Computed values

1. triclinic Tl(NO₃)₂ (space group P1): DFT (r2SCAN) shear modulus of elasticity 6.0 GPa, elastic modulus (E) 15.0 GPa, Poisson's coefficient ν 0.26, crystal density 4.14 g/cm^3, bulk modulus (K) 9.9 GPa, universal anisotropy 1.5